{"compound": "a-B37N25Si22H16 (density 2.419 g/cm³)", "method": "r2SCAN with HSE06's shift", "remark": "a learned potential made the glass; this method failed a lab check: refractive index", "refractive index at a wavelength of 633 nm": 2.718}
{"compound": "a-(SnO2)0.7(MgO)0.3", "method": "r2SCAN with HSE06's shift", "remark": "a learned potential made the glass", "refractive index at a wavelength of 633 nm": 1.989}